DFT results

NaTlB2Cl8 in R-3 was studied in r2SCAN+rVV10, where its field gradient Vzz (Na) equals -0.131 ×10²¹ V/m², its field gradient's asymmetry (Na) equals 0.00, its quadrupole coupling size (Na) equals 0.330 MHz, its highest NQR line (Na) equals 0.165 MHz, its field gradient Vzz (Tl) equals -1.42 ×10²¹ V/m² and its field gradient's asymmetry (Tl) equals 0.00.